First-principles data

compound	space group	theory	remark	net magnetization [μ_B/atom]
CuSbSe	Pbcn	r²SCAN	-	0.00
orthorhombic YPdGa	Pnma, no. 62	r²SCAN	-	0.00
monoclinic RbBiO$_{2}$	C2/c, no. 15	r²SCAN	-	0.00
PrVO3	Pnma	r²SCAN	4f moments left out	0.00